With DFT-HSE06, we obtain for the zirconium manganese arsenide ZrMn2As2 (space group I4/mmm, #139) a net moment of 1.52 μB/atom.